| crystal | symmetry | system | functional | remark | substitution energy [eV] |
|---|---|---|---|---|---|
| VTaO5 | Pnma | Ti_V, 1 of 4 replaced | WC | doubtful: it includes the strain energy of another functional's geometry | 0.56 |
| AlBN2 | - | Si_B in a sheet, 1 of 8 replaced | LDA | - | 1.69 |
| NbSi3C4 | P3m1 | Ga substituting for Nb, 1 in 4 | MS2 | doubtful: it includes the strain energy of another functional's geometry | -0.42 |
| shandite-type Ni3Sn2S2 | R-3m | Cl substituting for S, 1 in 8 | LDA | doubtful: it includes the strain energy of another functional's geometry | 0.46 |
| InGaAl2O6 | R3 | Cd substituting for Al (site 2 of 2), 1 in 8 | PBE | - | 7.11 |
| PbZnS2 | P63mc | Bi substituting for Pb, 1 in 8 | PBEsol | doubtful: it includes the strain energy of another functional's geometry | 0.96 |
| GaRhLi2 | F-43m | Pd_Rh, 1 of 8 replaced | PBE | doubtful: it includes the strain energy of another functional's geometry | -0.27 |
| Zr2Hf2N3 | R3m | C_N (next to 3 Hf and 3 Zr), -0.8% biaxial strain in the (0001) plane (indexed on the ordered cell), 1 in 12 | r2SCAN | doubtful: it includes the strain energy of another functional's geometry | 1.69 |
| rhombohedral perovskite NbKO3 | - | Ti_Nb, 1 of 7 replaced | PBE | doubtful | 1.55 |
| diamond (C) | - | Si_C, 1 of 54 replaced | BLYP | doubtful: it includes the strain energy of another functional's geometry | 3.94 |
| β-HgS | - | Al_Hg, 1 of 16 replaced | PET-OMAD-S (machine-learned potential) | - | -2.14 |
| Sn3GeO8 | Cmmm | Nb_Sn (site 1 of 2), 1 of 6 replaced | PBEsol | - | -2.48 |